Calculations on Mo randomly substituted for Ni in Al1 Ni1 (Pm$\bar{3}$m) (Ni-site fraction 6%, overall site fraction 2.8/100) with DFT-PBEsol yield a DOS at E$_{F}$ of 0.43 states/(eV atom).